Compound & Case & Theory & Remark & new Si-F bond length in the product [angstrom] & new N-H bond length in the product [angstrom] & new O-H bond length in the product [angstrom] \\
\hline
α-SiO$_{2}$ (cristobalite) (101) functionalized with 4.9 NH$_{2}$ groups per nm² & etch step (*O)2SiF2 + HF(g) → (*O)SiF3 + *OH (HF breaking the Si-O back bond, with a neighbouring group of the surface as the proton's relay; once the site has reacted with 1 HF), A$_{cell}$ = 1.63 nm² & r²SCAN+rVV10 & the surface is metastable, as it has a lower form & 1.57 & 1.02 & 0.98 \\